r2SCAN+SOC gives beta′-TaRu an average DOS within approximately ±0.2 eV of the Fermi level of 0.922 states/eV per atom. WC predicts that cubic barium niobium molybdenum oxide (Ba₂NbMoO₆) (Fm3̄m) (remark: not the ground state) has an average DOS within approximately ±0.2 eV of the Fermi level of 0.374 states/eV per atom, a spin polarization P close to the Fermi level of 8.73 % and a maximum local spin moment of 0.119 μB. r²SCAN gives tetragonal tantalum boride (Ta₃B₂) (P4/mbm) (+0.5% uniaxial strain parallel to [100]) an average DOS within approximately ±0.2 eV of the Fermi level of 0.240 states/eV per atom, a strain energy of 0.478 meV atom⁻¹ and an applied uniaxial stress (σ > 0 for tension) of 2.472 GPa. TASK gives orthorhombic tantalum niobium chromium nitride (TaNb₂Cr₂N₅) (Imm2) an average DOS within approximately ±0.2 eV of the Fermi level of 0.377 states/eV per atom, a spin polarization P close to the Fermi level of 12.00 % and a maximum local spin moment of 3.193 μB. r2SCAN+SOC predicts that LaHf (Pm-3m) (remark: doubtful) has an average DOS within approximately ±0.2 eV of the Fermi level of 1.218 states/eV per atom and a Fermi-surface average of v_F of 2.992 10⁵ m/s. vdW-DF2 gives trigonal W₂VS₅Te (P3m1) an average DOS within approximately ±0.2 eV of the Fermi level of 0.238 states/eV per atom, a spin polarization P close to the Fermi level of -62.63 % and a maximum local spin moment of 0.741 μB. r²SCAN predicts that δ-Sb₂Te (applied [112̄0]–[11̄00] shear of +4.5%) has an average DOS within approximately ±0.2 eV of the Fermi level of 0.091 states/eV per atom. r²SCAN gives tetragonal Zn₂GeVAs₄ (I4̄2m) (remark: not the ground state) an average DOS within approximately ±0.2 eV of the Fermi level of 0.140 states/eV per atom, a spin polarization P close to the Fermi level of 82.30 % and a maximum local spin moment of 1.251 μB.